Simulation summary

r²SCAN+D3(BJ) predicts that Hf2PtS6 in P-3m1, No. 164 (+1% uniaxial strain parallel to [11-20]) (remark: without LO-TO splitting) has a highest optical phonon frequency at Γ of 339 1/cm.

EAM (force field) predicts that TaAuAg in P4/nmm has a lowest optical-branch frequency at the BZ center (negative for an imaginary mode) of 38.70 1/cm.

r2SCAN meta-GGA predicts that Sr2CaF6 in Immm (remark: doubtful) has a hole eff. mass (directional harmonic avg.) of 2.521 m_0.

HISS predicts that MgZnSe2 in Cm has a calculated energy band gap of 3.42 eV.

DFT-LDA gives Ag2HfSe3 in Imm2, No. 44 a ΔE_f of -0.49 eV per atom.

HSE06 hybrid DFT predicts that MgTiZrPd in Cmm2, No. 35 has a V/N of 18.9 Å³ per atom.

SevenNet-0 (machine-learned potential) predicts that TiNb2C2 in Immm, No. 71 has a ΔE_f of -0.64 eV per atom.

PET-OMat-S (machine-learned potential) predicts that Cd4SSe2Te in P3m1, No. 156 has a Hill shear modulus of 15.40 GPa, an E_VRH of 41.29 GPa, a C11 of 64.33 GPa, a C12 of 34.86 GPa, a C13 of 29.17 GPa and a C33 of 73.29 GPa.

rVV10 predicts that ScGeSe3 in Cmc2_1, No. 36 (+1% biaxial strain parallel to (010), zero out-of-plane strain) has a DOS within ~0.2 eV of E_F of 0.346 states/eV per atom, an E_strained − E_unstrained of 1.793 meV/atom and a half-trace of the in-plane stress tensor (compression negative) of 1.126 GPa.

HSE06 hybrid DFT gives MnFe2ZnN in P4/mmm, No. 123 (+1% (110) biaxial strain) a magnetic moment of 1.72 μ_B/atom.

DFT (PBEsol) gives Ba2ScAsS6 in Fm-3m, No. 225 a Γ-point frequency of the computational cell's topmost phonon branch of 358.9 1/cm, an isotropic Poisson ratio (VRH) of 0.260, a polycrystalline longitudinal elastic wave velocity v_l of 5.014 km/s, a transverse sound velocity v_t of the polycrystalline aggregate of 2.857 km/s and an elastic Debye temperature θ_D of 332.4 K.

DFT (PBEsol) gives Ca3CuAl3Sn2 in P-62m a ΔE_f of -0.45 eV per atom.

DFT (PBEsol) predicts that CdZn3SeS3 in Amm2, No. 38 (remark: doubtful) has a low-frequency dielectric constant of 9.9.

optB86b-vdW gives Ca3Ag2Ga in P4/mmm a calculated energy band gap of 0.00 eV.

PET-OMAD-S (machine-learned potential) gives Rb2Mg2PAs in P4mm, No. 99 a B_0 of 26 GPa.

HISS gives MgCo3Al2 in P4/mmm, No. 123 a calculated energy band gap of 0.00 eV.